Computed values

With harmonic transition-state theory on RPBE//rev-vdW-DF2, we obtain for the reaction Rh(hfac)* → Rh(CF3C(O)CC(CF3)O)* + H* on Rh(111) (hfac: hexafluoroacetylacetonate) a log₁₀ of the forward rate constant k<sub>f</sub> (s⁻¹) at 200 °C of 3.5, a log₁₀ of the forward rate constant k<sub>f</sub> (s⁻¹) at 300 °C of 5.2, a log₁₀ of the forward rate constant k<sub>f</sub> (s⁻¹) at 400 °C of 6.4 and a lg(k<sub>rev</sub>/s⁻¹) at 300 °C, site-normalised, unit coverages of 5.0. Calculations on gaseous ScCl(SH) (name: chloro(sulfanyl)scandium) with ωB97M-V//ωB97X-D3(BJ) (remark: not checked against measurements) yield an electron affinity (adiabatic) of 1.48 eV. Calculations on a substitutional Mn impurity at the Si site (Mn<sub>Si</sub>) in ordered Ge<sub>0.25</sub>Si<sub>0.75</sub> in P-4m2 (an ordered alloy, on the 2g site with 2 Si + 2 Ge neighbours at a mean 2.38 Å, with the pure elements as reservoirs) with rev-vdW-DF2 with HSE06 band edges (remark: not checked against measurements) yield a defect formation energy at mid-gap of 1.99 eV and a stable charge state q at midgap E<sub>F</sub> of 0.00 e. With B2GP-PLYP-D3(BJ)//ωB97X-D3(BJ), we obtain for the gas-phase dissociative electron attachment e⁻ + Si(nBu)Cl3 → SiCl3⁻ + nBu (remark: not checked against measurements) a thermodynamic threshold energy at 0 K of 1.02 eV. With r2SCAN, we obtain for Sn_Ga-H complex near the a-SiO<sub>2</sub>/a-InGaZnO<sub>4</sub> interface (6.3 Å into the amorphous InGaZnO4 from interface 1) (remark: one site in one model; shallow levels aren't counted) an equilibrium charge state over the entire bandgap of amorphous InGaZnO<sub>4</sub> of 2 e. With PBEsol ΔSCF on r²SCAN+rVV10 geometries, we obtain for a surface Si atom (bonded to 4 Ni and Si, and to O of the adsorbate; 0.1 Å above the adsorbate-free surface's top heavy atom) beside reacted SOCl2 (split into OS (on Ni and Si) and 2 × Cl (on Si)) on bare NiSi(010), in the setting Pnma, whose b is the shortest axis (coverage 0.89 per nm²) (remark: its lab check passed, but had no case like this; the thin slab distorts; the surface is metastable, as it has a lower form; other products may be lower) a Si 2p3/2 binding energy (referenced to the Fermi level, calibrated to one measured line) of 99.89 eV and a silicon 2p3/2 core-electron binding energy shift (ΔCEBE) from the same level in the substrate of 0.12 eV. With r²SCAN+rVV10, we obtain for a shorted capacitor of polar (Pca21) Hf0.5Zr0.5O2 (111) between Ru(0001) electrodes (6 cation planes thick, ordered alloy, hcp Ru strained to fit the film, abrupt single-domain model, polarization counted from cubic fluorite, with 1 O removed for each outermost cation at its top interface, polarized toward the top interface) (remark: not checked against measurements) an E<sub>z</sub> in the film (+z along the out-of-plane polarization) of -2.0 MV/cm. Calculations on the aqueous cleavage of the Si-O bond of Si(OSiH3)(CH3)2-OSiH3 (a cluster model of a low-k organosilicate) by HF with H3O⁺ (3 further explicit waters, etchant at 1 mol/L, its parts already together, direct path with no adduct) with PBE0-D3(BJ)/SMD//B3LYP-D4 (remark: this method missed its lab check; the change with temperature is unreliable) yield a log10 of the per-bond transition state theory rate in s⁻¹ at 80 °C with 1 M preformed etchant complex of -1.2. With r2SCAN, we obtain for interstitial Al in anatase TiO2 in I41/amd a net atomic charge of Al from Bader analysis, defect charge state +3 of 2.58 e. With RPBE//r²SCAN+rVV10, we obtain for the etch step (*O)3SiF + HF(g) + MeOH(g) → (*O)2SiF2 + *OH + CH3OH(g) (HF breaking the Si-O back bond, with MeOH as the proton's relay) on α-cristobalite SiO<sub>2</sub>(101) surface with 4.9 single silanols/nm² (1.63 nm² cell) (remark: not checked against measurements; a better way to the gas may need less) an E<sub>des</sub> of the gaseous product of 0.10 eV. With optB88-vdW//rev-vdW-DF2, we obtain for H loss from cyclo[CH(O)CH<sub>2</sub>CH<sub>2</sub>CHCHCH<sub>2</sub>CH<sub>2</sub>CH]* to the surface, giving cyclo[CCH<sub>2</sub>CH<sub>2</sub>CH(O)CHCH<sub>2</sub>CH<sub>2</sub>CH]* + H*, on Ru(0001) (remark: the same calculation in rev-vdW-DF2 missed its lab check) an activation energy from the adsorbed reactant of 0.18 eV. With transition-state theory on r²SCAN+rVV10, we obtain for acetic acid adsorbed on AlN(0001) surface terminated by NH<sub>2</sub> on three quarters of the top Al and by NH<sub>3</sub> on the remaining quarter (1.00 nm² cell) (remark: not checked against measurements; the polar slab has an unscreened field) an E<sub>a</sub>(molecular desorption, 250 °C) in the Arrhenius rate law of 0.56 eV, a log₁₀ of the Arrhenius prefactor for desorption of the intact molecule, in s⁻¹, at 250 °C of 16.6, a log10 of the first-order rate constant for molecular desorption in s⁻¹ at 150 °C of 9.9, a log10 of the first-order rate constant for molecular desorption in s⁻¹ at 250 °C of 11.2, a log10 of the first-order rate constant for molecular desorption in s⁻¹ at 350 °C of 12.0 and a log10 of the first-order rate constant for molecular desorption in s⁻¹ at 450 °C of 12.6. Calculations on MeOH adsorbed on Si(111), with one CH3 on each top Si atom (coverage 0.87 per nm², intact) with ωB97M-V//r²SCAN+rVV10 (remark: not checked against measurements) yield an energy of adsorption, negative when adsorption is favorable of -0.20 eV. Calculations on an O atom (bonded to 4 In; 3.53 Å from the defect) at interstitial H (charge +1; as a hydroxyl; nearest metals Zn at 2.3 Å, In at 2.6 Å, In at 2.7 Å, In at 2.8 Å and In at 2.8 Å) in non-crystalline In-Zn oxide of metal composition In:Zn = 2:1 with r2SCAN (remark: such values missed their lab check; a learned potential made the glass) yield a nuclear quadrupole coupling constant C_Q of ¹⁷O of -1.91 MHz and a η (EFG) of 0.83. Calculations on an In atom (neighbours O at 2.07, 2.08, 2.10 and 2.13 Å; nearest metal Ga at 3.12 Å; 2.49 Å from the defect) at interstitial H (charge +1; as a hydroxyl; nearest metals Zn at 2.4 Å, In at 2.5 Å, Zn at 2.5 Å, In at 2.6 Å and In at 2.6 Å) in amorphous indium gallium zinc oxide with an atomic ratio of In:Ga:Zn = 4:2:3 with r²SCAN ΔSCF (remark: not checked against measurements; a learned potential made the glass; without the cell's charged background, about 0.2 eV higher per unit of positive charge) yield an In 3d XPS binding energy shift vs. the mean over In atoms in the defect-free film of 0.37 eV. With scalar-relativistic r²SCAN, we obtain for a single gas-phase pair of neutral P and In atoms (lowest electronic state found, head-on collision, by centre-of-mass energy) (remark: not checked against measurements) a classical turning point at 1000 eV of 0.556 Å and a classical turning point at 3000 eV of 0.3771 Å. With r²SCAN+rVV10, we obtain for tetragonal (P42/nmc) HfO2 with Al on 12.5% of the cation sites and compensating vacancies on 3.12% of the O sites, with the dopants filling adjacent cation planes in turn, normal to the polar phase's a axis (stress-free, Hf28Al4O62 cell) (remark: the tetragonal cell is distorted, and is tetragonal only on average) an ECN of Al of 4.4, an average bond distance of Al to its bonded neighbors of 1.850 Å, an ECN of Hf of 6.5, an average bond distance of Hf to its bonded neighbors of 2.124 Å, an ECN of O of 3.1 and an average bond distance of O to its bonded neighbors of 2.083 Å. Calculations on YAg2 in I4/mmm (r2SCAN structure) with r²SCAN + SOC + Boltzmann transport with a constant relaxation time (remark: the same calculation in r2SCAN missed its lab check on Hall coefficients for a constant mean free path) yield a low-field Hall coefficient R<sub>0</sub> for H ∥ a at T = 295 K of -3.54 ×10⁻¹⁰ m³/C, a 295 K low-field ordinary Hall coefficient (B along c, electrons negative, holes positive) of 1.16 ×10⁻¹⁰ m³/C and a directional mean of the ordinary Hall coefficient for ω<sub>cτ</sub> ≪ 1 at 295 K (R<sub>H</sub> < 0 for electrons) of -1.98 ×10⁻¹⁰ m³/C. Calculations on the gas-phase dissociative ionization e⁻ + Ta(OEt)5 → Ta(OEt)4 + OEt⁺ (rearranged) + 2 e⁻ with B2GP-PLYP-D3(BJ)//ωB97X-D3(BJ) (remark: not checked against measurements) yield a thermodynamic threshold energy at 0 K of 10.92 eV. With r2SCAN, we obtain for a substitutional Li impurity at the Ga site (Li<sub>Ga</sub>) in gallium nitride (GaN) (charge -2) (remark: such values missed their lab check) an average change in nitrogen 1s binding energy from its perfect-crystal value for 4 atoms 2.0 Å from the defect center (initial-state approximation) of -1.85 eV. With r²SCAN+rVV10, we obtain for the reaction [C6H17N2Si]* + Mo(PhEt)2 → [C6H17N2Si]Mo(PhEt)* + PhEt (Mo(PhEt)2 = bis(ethylbenzene)molybdenum) at a full inhibitor layer of bis(dimethylamino)dimethylsilane (bound by SiMe2(NMe2)2 → SiC6H17N2* + ½ H2; 2.0 per nm²) on Mo (110), bare (1.54 nm² cell) (remark: an unconfirmed saddle) a Bader partial charge on the reacting N atom in the transition-state structure of -1.49 e and a Bader partial charge on the reacting Mo atom in the transition-state structure of 1.12 e. With transition-state theory on optB88-vdW//r²SCAN+rVV10, we obtain for tetrakis(dimethylamido)zirconium adsorbed on a full inhibitor layer of bis(dimethylamino)dimethylsilane (bound by SiMe2(NMe2)2 → SiC4H12N* + C2H6N*; 1.3 per nm²), less one molecule per cell, on W (110), bare (1.48 nm² cell, gas at 10 Pa) (remark: not checked against measurements; its electronic state is in doubt; with estimated vibrations) a log10 θ<sub>mol</sub>,eq (fractional, non-reactive) at 250 °C of 0.0. Calculations on Hf(NH)F3 adsorbed on Hf/N-terminated HfN(100) with rev-vdW-DF2 yield a r(N–H) within the adsorbate of 1.02 Å. Calculations on the aqueous cleavage of the Si-F bond of Si(OH)2F-F by water (3 further explicit waters, in pure water, associative path) with B3LYP-D4/C-PCM (remark: this method missed its lab check) yield a free energy difference at 25 °C between the two points that fix the ωB97M-V barrier (upper minus lower) of 37.7 kJ/mol.